Calculated properties

Task: estimate the r2SCAN-D4//ωB97X-D3(BJ) result for the gas-phase reaction MoOF4 + Si(NH2)4 → MoO(NH2)F3 + SiF(NH2)3 (second reactant: a molecular model of an amino group; surface modeled: silicon nitride) (remark: not checked against measurements).
Answer: activation enthalpy at 298 K relative to the separated reactants on the singlet surface -6.4 kJ mol⁻¹